crystal, symmetry, case, method, remark, specific surface energy [J m⁻²]
(001)-oriented MgAg₂ surface, "Immm, #71", 17.7 Å thick layer, EAM (force field), -, 1.12
(010)-oriented CoNiSi₂ surface, "Pmn2₁, #31", 5.1 Å thick layer, WC, -, 2.93
(101̄0)-oriented ZrN surface, "P6₃/mmc, #194", 11.0 Å thick layer, PBE+rVV10L, doubtful: it includes the strain energy of another functional's geometry, 1.85
Ti3CN2, Immm, "(001) surface, 13.5 Å film", PBEsol, -, 2.93
(001)-oriented CoAl₆ surface, "C2/m, #12", 19.0 Å thick layer, MEAM (force field), -, 0.95
(010)-oriented PdNiGe₂ surface, "P2₁/m, #11", 5.3 Å thick layer, PET-OMat-S (machine-learned potential), -, 1.09
(100)-oriented CaLi₂ surface, "I4/mmm, #139", 13.3 Å thick layer, MACE-MPA-0 (machine-learned potential), -, 0.44
Li2AgSn2, I41/amd, "(001) surface, 5.0 Å film", PBE+D3(BJ), doubtful: it includes the strain energy of another functional's geometry, 1.15
(110)-oriented NaScHgCd surface, "P4mm, #99", 4.9 Å thick layer, PET-OMat-S (machine-learned potential), -, 0.59
(110)-oriented WMo₂ surface, "I4/mmm, #139", 6.7 Å thick layer, optB88-vdW, doubtful: it includes the strain energy of another functional's geometry, 3.25
Zr2CSi, Pmc21, "(010) surface, 15.1 Å film", PET-OMat-S (machine-learned potential), -, 1.90
(001)-oriented ZnS surface, "P4₂/mnm, #136", 15.2 Å thick layer, PET-OMat-S (machine-learned potential), -, 0.44